{"compound": "Cu2Sc2Ge4O13", "space_group": "P21/m", "method": "DFT-HSE06", "electronic dielectric constant": 3.34, "index of refraction (n)": 1.83, "optical birefringence": 0.100, "normal-incidence reflectance below the band gap": 0.085, "electronic dipole polarizability [Å³ per formula unit]": 27.5}